Calculated properties

| compound | symmetry | case | functional | maximum dynamically screened moment of a d shell in the paramagnetic state [Bohr magnetons] | largest unscreened (instantaneous) d-shell local moment [Bohr magnetons] |
|---|---|---|---|---|---|
| rhombohedral Ni2PdPt(11-20) surface | R3m | 4.0 Å thin film | PBEsol+DMFT | 0.890 | 1.053 |